Simulation summary

Si(001)-(2×1)-H surface with SB steps (rebonded), reaction Si3H8(g) + H* → SiH3* + Si2H6(g) (exchange with a surface group; the molecule's Si atom gives one of its own H atoms to the leaving group, and takes the surface's) at a surface Si atom that is rebonded to a step, surface supercell of 4.73 nm²
functional: r²SCAN+rVV10
zero-point energy correction to the activation energy from the adsorbed state: -0.05 eV
ΔZPE of the transition state relative to the separated reactants: -0.02 eV
zero-point energy correction to the adsorption energy before reaction: 0.03 eV
ΔE_ZPE of the overall reaction, from separated reactants to separated products: 0.00 eV

OH-covered a-SiO2 with 4.1 OH nm⁻², reaction O-H* + SiMe3(NC4H8) → O-SiMe2(NC4H8)* + CH4 (first ligand exchange), surface supercell of 1.45 nm²
functional: r²SCAN+rVV10
remark: one patch of a glass that a learned potential made; the reference surface relaxed to a lower form
zero-point energy correction to the activation energy from the adsorbed state: -0.12 eV
ΔZPE of the transition state relative to the separated reactants: -0.08 eV
zero-point energy correction to the adsorption energy before reaction: 0.04 eV
ΔE_ZPE of the overall reaction, from separated reactants to separated products: -0.03 eV

chlorine-passivated Ge(100)-2×1 surface with one chlorine atom on each dimer atom, etch step (*Ge)2(*GeCl)GeCl + Br2(g) → (*Ge)2GeBrCl + *GeBrCl (Br2 breaking the Ge-Ge dimer bond), in-plane cell area of 1.28 nm²
functional: r²SCAN+rVV10
ZPE correction to the activation energy from the adsorbed state: 0.00 eV
ZPE(TS) − ZPE(separated reactants): 0.01 eV
ZPE correction to the reactant adsorption energy: 0.01 eV
ZPE correction to the reaction energy (separated reactants → product): 0.02 eV

β-Si3N4(0001) with 6.0 NH2 and 6.0 NH per nm², reaction N-SiH2(NEt2)* + N → N-SiH2(NEtCHMe)* + NH (hydrogen abstraction by a radical; following N-H* + SiH2(NEt2)2 → N-SiH2(NEt2)* + HNEt2; the grafted Si is bonded to one NH of the surface), 1.50 nm² cell
functional: r²SCAN+rVV10
zero-point energy correction to the activation barrier from the adsorbed state: -0.16 eV
zero-point energy of the transition state relative to that of the isolated reactants: -0.16 eV
zero-point contribution to the reaction energy, with reactants and products each at infinite separation: -0.17 eV

Si0.5Ge0.5(100)-(2×1), with one Cl on each dimer atom, etch step (*Ge)2SiCl2 + HCl(g) → (*Ge)SiCl3 + *GeH (HCl breaking the Si-Ge back bond; once the site has reacted with 1 Cl2), at the Si that starts bonded to Cl at 2.03, Cl at 2.09, Ge at 2.37 and Ge at 2.43 Å, whose 2.37 Å bond breaks, 1.22 nm² cell
functional: r²SCAN+rVV10
remark: includes the strain of a crowded layer; one random arrangement of the alloy; other bonds change too
ZPE correction to the activation energy from the adsorbed state: -0.07 eV
ZPE(TS) − ZPE(separated reactants): -0.05 eV
ZPE correction to the reaction energy (separated reactants → product): 0.03 eV

Mo(110) with 3.6 Cl per nm² on its terrace, etch step *MoCl3 + *Cl → MoCl4(g) (the Mo is an adatom, and takes Cl from the terrace), 1.12 nm² cell
functional: r²SCAN+rVV10
ZPE correction to the activation energy: -0.02 eV

clean GaP(001) with the (2×4) mixed-dimer reconstruction, reaction SiH4(g) → SiH3* + H* (dissociative adsorption; SiH3 goes to the P atom and H to the Ga atom) at the two atoms of one dimer (bare Ga and bare P), surface supercell of 2.36 nm²
functional: r²SCAN+rVV10
zero-point energy correction to the activation energy from the adsorbed state: -0.03 eV
ΔZPE of the transition state relative to the separated reactants: 0.01 eV
zero-point energy correction to the adsorption energy before reaction: 0.04 eV
zero-point energy correction to the reaction energy from the separated reactants to the product: 0.03 eV

fluorinated wurtzite ZnO(10-10) with 11.9 F/nm², ligand transfer F* + SiCl4 → Cl* + SiFCl3, which hands Cl to a top Zn atom (originally bonded to 4 F and 1 O; already with 1 Cl in place of as many F), cell area 1.34 nm²
functional: r²SCAN+rVV10
remark: the surface is metastable, as it has a lower form
zero-point correction to the activation barrier from the adsorbed state: 0.00 eV
zero-point correction to the apparent activation barrier, measured from the separated reactants: 0.01 eV
zero-point correction to the adsorption energy before reaction: 0.02 eV
zero-point contribution to the reaction energy with reactants and products both at infinite separation: 0.01 eV

NH2/OH/NH-terminated a-Si2N2O (1.7, 3.4 and 3.4 groups/nm², respectively), etch step (*NH)2(*O)Si(OH) + HF(g) + H2O(g) → (*NH)(*O)SiF(OH) + *NH2 + H2O(g) (HF breaking the Si-N back bond, with H2O as the proton's relay), at the Si atom initially bonded to two O (1.62, 1.66 Å) and two N (1.70, 1.73 Å), 1.73 Å bond cleaved, 1.18 nm² surface cell
functional: r²SCAN+rVV10
remark: one patch of a glass that a learned potential made; one site of one small amorphous model; the surface is metastable, as it has a lower form
ZPE correction to the activation energy from the adsorbed state: -0.02 eV
ZPE(TS) − ZPE(separated reactants): 0.15 eV
change in zero-point energy on co-adsorption of the two molecules before they react: 0.17 eV

Ir(111) clean surface, reaction MoOCl4 → MoOCl3* + Cl* (dissociative adsorption), surface supercell of 1.02 nm²
functional: r²SCAN+rVV10
remark: the saddle covers only a later part of the step
zero-point vibrational correction to Ea, from the start of the path: -0.01 eV
ΔZPE of the transition state relative to the separated reactants: 0.01 eV

hydroxylated monoclinic HfO2(-111) with 2.3×10¹⁴ cm⁻² terminal and 2.3×10¹⁴ cm⁻² bridging OH groups, reaction O-H* + O-Hf(MeCp)2(OMe)* → (O)2Hf(MeCp)2* + MeOH (later ligand exchange; following O-H* + Hf(MeCp)2Me(OMe) → O-Hf(MeCp)2(OMe)* + CH4; the grafted Hf is bonded to one O of the surface), surface supercell of 1.31 nm²
functional: r²SCAN+rVV10
remark: other bonds change too
zero-point energy correction to the activation energy: -0.04 eV
zero-point correction to ΔE_rxn, to the separated products: -0.09 eV